| Crystal | Symmetry | Method | Polycrystalline P-wave velocity [km/s] | Transverse sound velocity vt of the polycrystalline aggregate [km/s] | Debye temperature from elastic wave velocities [K] |
|---|---|---|---|---|---|
| Cs2K2AuCl3 | P4/mmm | PBEsol | 2.589 | 1.398 | 138.4 |